Simulation summary

Within HSE06, an Ir interstitial defect (Ir(i)) in diamond cubic elemental silicon (Fd-3m) (charge 0, spin 1/2, about Cs symmetry, nucleus: Si with 4 Si at 2.35 to 2.37 Å, 3.8 Å from the atom with the most spin, mean of 2 alike) (remark: the isotropic part lacks core polarization) is found to have a smallest-magnitude principal value of the ²⁹Si hyperfine tensor of -13.7 MHz, an intermediate-magnitude principal value of the ²⁹Si hyperfine tensor of -13.9 MHz and a largest-magnitude principal component of A(²⁹Si) of -19.9 MHz.